First-principles data

Q: What does DD-r²SCAN give for H_i–Mg_Si in beta-silicon nitride (N↑ − N↓ equivalent to 1 μB at q = -2 and 0 μB at q = -3) (remark: one charge is never the lowest (negative U); it has rearranged away from the named sites; the pair isn't bound at some charges)?
A: The transition level above valence band (-2/-3) is 4.28 eV and the transition level below conduction band (-2/-3) is 2.68 eV.

Task: estimate the r²SCAN+rVV10 result for the band of the bend of OH bonded to Si (one mode per cell) at the reacting site before the step Hf-O-H* + InMe3 → Hf-O-InMe2* + CH4 (earlier: HfCl4 binds at O-H and loses Cl as HCl, then H2O replaces the grafted group's Cl with OH, releasing HCl (three times)) on SiO2(101) (α-cristobalite, 4.9 single silanols/nm²) (A_cell = 1.6 nm²) (remark: not checked against measurements).
Answer: infrared intensity (per cell, field normal to the surface) 34 km/mol

Q: What does r²SCAN+rVV10 give for a Cl atom (bonded to 2 Ga of the surface; one of 2 alike) of reacted SiCl4 (split into Cl2Si (on O) and 2 × Cl (on Ga)) on clean β-Ga2O3(010) slab (surface coverage 0.73 nm⁻²) (remark: the surface is metastable, as it has a lower form; other products may be lower)?
A: The shortest bond length Cl-Ga (to the surface) is 2.28 Å, the longest bond length Cl-Ga (to the surface) is 2.40 Å and the height above the adsorbate-free surface's top heavy atom is 1.6 Å.

Q: What does r²SCAN+rVV10 give for the etch step Cl(g) → Cl (on its neighbour Si), with none of the surface's bonds parted (the first reaction of Cl• near the Ge-Si back bond of (*Si)2(*SiCl)GeCl) on Si0.5Ge0.5(100) 2×1 with a single Cl bonded to each dimer atom (near the site: one Si atom starts bonded to Si at 2.35, Ge at 2.38, Ge at 2.40, Ge at 2.40 Å, 1.22 nm² cell) (remark: this method missed its lab check on barriers; another bond may react more easily; its electronic state is in doubt; one random arrangement of the alloy; semilocal DFT tends to lower or remove radicals' barriers; the etchant has already bound at the start; the saddle may be that of another motion)?
A: The activation barrier (from the start of the path) is 0.00 eV.

Q: What does LC-ωPBE-D3(BJ)/SMD//B3LYP-D4 give for the breaking of the Si-O bond in Si(OH)3-OH with HF2⁻ as the aqueous etching species (6 additional explicit H₂O, etchant at 1 mol L⁻¹, associative reaction path) (remark: this method missed its lab check; the change with temperature is unreliable)?
A: The log10 of the Eyring rate per bond in s⁻¹ (80 °C, 1 mol/L of etchant) is 3.2.

Q: What does DD-PBE0 on r²SCAN geometries give for an extra Rh atom in amorphous SiBCN with 8% H (charge +1, mean over cells) (remark: not checked against measurements; the glass is a bond-switching model; the guest binds to a flaw of the glass in some cells; charge or spin leaves the guest in some cells; a saddle is unconfirmed)?
A: The barrier to migrate 10 Å from its lowest site is 3.25 eV.

Task: estimate the r²SCAN ΔSCF on r²SCAN+rVV10 geometries result for a C atom (in CHO2; bonded to H and 2 O) of reacted HCOOH (split into CHO2 (on In) and H (on O)) on bixbyite In2O3(111) fluorinated to 3.4 bridge-bonded F atoms nm⁻² (surface coverage 0.56 nm⁻²) (remark: its lab check passed, but had no case like this; other products may be lower; less sure, as electrons probably drifted into a level that the hole pulls down).
Answer: core-level C 1s binding energy (from the vacuum level of the adsorbate-free surface, calibrated to one measured line) 294.29 eV

Q: What does PBEsol on HSE06 geometries give for Va_O–P_Si in zircon-type hafnium silicate (charge 0, spin 1/2, about Cs symmetry, nucleus: Hf with 7 O at 2.11 to 2.28 Å, 3.58 Å from the atom with the most spin) (remark: this charge is never the stable one)?
A: The net spin on the atom (in its Voronoi cell) is 0.197 electrons.

Task: estimate the r²SCAN molecular dynamics result for one impact of a neutral 5 eV Cl atom on WS2 in the monolayer limit (0 K slab, normal-incidence trajectory whose line lies 0.49 Å from S at the top and 1.42 Å from W 1.6 Å under the top, taken at the projectile's force maximum) (remark: one trajectory, not a mean).
Answer: force on the projectile 12.5 eV/Å, distance from the projectile to the nearest S atom 1.72 Å, depth of the projectile (below the host's highest atom, negative above it) -1.46 Å and kinetic energy of the projectile 1.35 eV

Q: What does r²SCAN+rVV10 give for Hf0.25Zr0.75O2 in the tetragonal P42/nmc structure with La replacing 6.25% of the cations, charge-balanced by vacancies on 1.56% of the O sites (0 GPa, Zr23Hf7La2O63 quasirandom supercell, single configuration)?
A: The mean Born effective charge of La is 4.27 e, the mean Born effective charge of Zr is 5.39 e, the mean Born effective charge of Hf is 5.30 e and the mean Born effective charge of O is -2.69 e.

Task: estimate the optB88-vdW//rev-vdW-DF2 result for RhCl on O/Rh(211) at an O precoverage of 15.0 atoms/nm² (lateral cell area: 1.07 nm²) (remark: the same calculation in rev-vdW-DF2 missed its lab check on clean surfaces; the surface itself rearranges; the layer rearranges into a higher form than its reference, and a lower one may exist; the search may have missed a lower arrangement of the layer).
Answer: formation energy (against Rh(s), HCl(g) and H2(g)) -0.02 eV and change in adsorption energy from the clean surface (positive if weaker) 1.17 eV

Q: What does r²SCAN+rVV10 give for a shorted capacitor of polar (Pca21) ZrO2 (001) between Si-ended WSi2(001) electrodes (8 cation planes thick, tetragonal WSi2 strained to fit the film, abrupt single-domain model, polarization counted from cubic fluorite, polarized from bottom to top, with one O moved from the film's outermost layer into the electrode at the top interface, one per 53 Å², neutral cell, planes counted from the interface that the polarization points away from) (remark: not checked against measurements)?
A: The mean cation Bader charge in cation plane 7 is 2.67 e and the mean cation Bader charge in cation plane 8 is 2.26 e.

Task: estimate the optB88-vdW//rev-vdW-DF2 result for the reaction Ti(N(CH3)2)3Cp(g) + 2 SiHCl3(g) + 8 H2(g) → TiSi2(s) + 3 HCN(g) + 8 CH4(g) + 6 HCl(g) (remark: this method missed its lab check, putting depositions too far uphill).
Answer: electronic reaction energy 3.55 eV, reaction free energy with each gas at 1 bar (200 °C) -0.76 eV, reaction free energy with each gas at 1 bar (300 °C) -1.73 eV and reaction free energy with each gas at 1 bar (400 °C) -2.66 eV

Q: What does ωB97M-V//ωB97X-D3(BJ) give for the gas-phase dissociation LaCp2H⁺ (rearranged) → LaCp2⁺ + H (remark: not checked against measurements)?
A: The dissociation energy at 0 K is 0.96 eV.

Task: estimate the LAK on r²SCAN geometries result for an O atom (bonded to 1 In, 1 Ga and 1 Zn; 2.83 Å from the defect) at interstitial H (charge -1; as a hydroxyl; nearest metals Ga at 2.3 Å, Zn at 2.4 Å, In at 3.0 Å, Ga at 3.1 Å and In at 3.1 Å) in amorphous In-Ga-Zn oxide (In:Ga:Zn = 1:1:2) (remark: such values missed their lab check; a learned potential made the glass; it may ionize in a larger cell; metals trap two of the electrons, and in HSE06 such forms are almost never as stable as charge +1).
Answer: quadrupole coupling C_Q of ¹⁷O 4.96 MHz

Q: What does G0W0 from r²SCAN + r²SCAN relaxation energies give for Pt_La in C-type lanthanum oxide (substitutional on Wyckoff letter d (multiplicity 24), surrounded by 6 oxygen atoms averaging 2.45 Å away) (remark: spin-orbit coupling matters here, and is left out; less sure for a partly filled d or f shell; r2SCAN misplaces the host's 4f levels; a charge may not be stable; the host's gap may be too narrow; not converged with the cell's size; not checked against measurements)?
A: The transition level above valence band (+1/0) is 2.00 eV and the transition level above valence band (0/-1) is 2.13 eV.

Task: estimate the r²SCAN molecular dynamics result for the recoil ejection of Mg from the surface of MgO(100) slab, bare before O was replaced by 2 F at 5.7 per nm² (kick along the outward normal to Mg, 1 Mg-O and 4 Mg-F bonds to the surface, 0.16 Å below the highest atom, 1.41 nm² cell at 0 K, one trajectory at 13.44 eV recoil).
Answer: rise of the Mg (at 53.37 fs) 3.55 Å, rise of the Mg (at 68.48 fs) 4.09 Å and rise of the Mg (at 82.92 fs) 4.53 Å

Task: estimate the PBEsol result for an isolated Ta adatom on strained Ti(0001) (in-plane εxx = εyy = −3%) (remark: not checked against measurements; the program warned about an electronic state; the clean slab's structure differs between functionals).
Answer: hopping diffusion barrier in the easiest direction 0.125 eV

Q: What does CCSD(T)//ωB97X-D3(BJ) give for the gas-phase dissociative ionization e⁻ + AcOtBu → OtBu⁺ (rearranged) + CH3CO + 2 e⁻ (parent molecule: tert-butyl acetate)?
A: The thermochemical threshold energy at 0 K is 10.17 eV.

Q: What does rev-vdW-DF2//r²SCAN+rVV10 give for the reaction Al(OiPr)3* + 3 H* (on O) → Al vacancy holding 3 H + Al(OiPr)3(g) at a top Al atom (originally bonded to 3 O) on bare (0001) surface of α-Al2O3 (A = 1.37 nm² per surface cell) (remark: not checked against measurements)?
A: The desorption energy of the etch product is 7.00 eV.

Q: What does HSE06 on r²SCAN geometries give for MgZnO2 (Pmc21) with Sb on 6.25% of the Mg sites (1.3×10²¹ cm⁻³) (ordered alloy, periodic array of neutral dopants, at the undoped r2SCAN lattice, site symmetry m, no spin-orbit coupling) (remark: not checked against measurements; another form is close in energy, and other methods may prefer it)?
A: The shift on doping of the lowest level into which the conduction band edge splits is -3.005 eV, the spectral weight of the lowest level into which the conduction band edge splits is 14 %, the shift on doping of the second-lowest level into which the conduction band edge splits is 0.160 eV and the spectral weight of the second-lowest level into which the conduction band edge splits is 82 %.

Task: estimate the PBEsol on HSE06 geometries result for H_i–La_Zr in zircon (ZrSiO4) (charge +1, spin 1/2, about C1 symmetry, nucleus: O with 1 Si at 1.67 Å and 2 Zr at 2.24 to 2.29 Å, 2.4 Å from the atom with the most spin) (remark: this charge is never the stable one).
Answer: isotropic ¹⁷O hyperfine coupling a -22.7 MHz, axial ¹⁷O hyperfine coupling b (A∥ = a + 2b) -40.0 MHz, quadrupole coupling eQVzz/h of ¹⁷O -2.20 MHz and net spin on the atom (in its Voronoi cell) 0.258 electrons

Q: What does transition-state theory with Eckart tunneling on PBE0-D3(BJ)//ωB97X-D3(BJ) give for the insertion reaction SiH(CH3)3 + GeH2 → CH3Si(CH3)2GeH3 in the gas phase (remark: the same calculation in ωB97M-V missed its lab check on rates; a lower saddle may exist; overstated, as the saddle lies below the reactants; may be far slower at low pressure)?
A: The log10 of the rate constant in cm³ molecule⁻¹ s⁻¹ (100 °C, high-pressure limit) is -9.4, the log10 of the rate constant in cm³ molecule⁻¹ s⁻¹ (200 °C, high-pressure limit) is -9.4, the log10 of the rate constant in cm³ molecule⁻¹ s⁻¹ (300 °C, high-pressure limit) is -9.5 and the log10 of the rate constant in cm³ molecule⁻¹ s⁻¹ (400 °C, high-pressure limit) is -9.8.

Q: What does r²SCAN with a full core hole give for an O atom (neighbours In at 2.09 Å (which has 4 O), In at 2.17 Å (6 O), In at 2.24 Å (6 O), In at 2.31 Å (6 O)) in amorphous indium zinc oxide with an atomic In:Zn ratio of 2:1 (melt-quench model no. 1, without defects, 1 eV smearing, energy calibration from the experimental ZnO peak position) (remark: such values missed their lab check; a learned potential made the glass)?
A: The onset of the O K-edge absorption (where the cross-section reaches 0.25 Mb) is 531.45 eV, the centroid of the O K-edge absorption (over 528 to 548 eV) is 538.17 eV, the peak energy of the O K-edge absorption (1st of 2 peaks) is 533.3 eV and the peak energy of the O K-edge absorption (2nd of 2 peaks) is 537.7 eV.